crystal	case	method	remark	atoms-in-molecules (AIM) charge on Mo in the ground state [e]	Bader atomic charge q(Mo) in the core-hole final state, hole charge counted [e]
Mo(110)-(2×1)-O (θ = 1/2, 3-fold hollow sites)	surface Mo atom (bonded to O and 10 Mo, and to C and In of the adsorbate; 1.1 Å below the adsorbate-free surface's top heavy atom) beside reacted InMe3 (split into CH3In (on Mo) and 2 × CH3 (on Mo)), surface coverage 0.89 nm⁻²	r2SCAN on r2SCAN+rVV10 geometries	other products may be lower	0.53	0.06